1. Al₅P₂Sb₃ (space group I-4m2), V_Al× center (site 2 of 3), 50-atom supercell, elemental reference states: PBEsol+D3(BJ) (remark: doubtful: it includes the strain energy of another functional's geometry) energy of formation 2.16 eV
2. ScYMg₁₄ (space group P4/mmm), Y_Sc× center, 64-atom supercell, elemental reference states: LDA (remark: doubtful: it includes the strain energy of another functional's geometry) energy of formation -0.34 eV
3. KRb₄I₅ (space group Immm), V_Rb× center (site 2 of 2), 30-atom supercell, elemental reference states: PBEsol (remark: doubtful) energy of formation 4.38 eV
4. Zn₃Cd₃S₅Se (space group P1), Zn_Cd× center (next to 4 S), 24-atom supercell, elemental reference states: MACE-MPA-0 (machine-learned potential) energy of formation -0.34 eV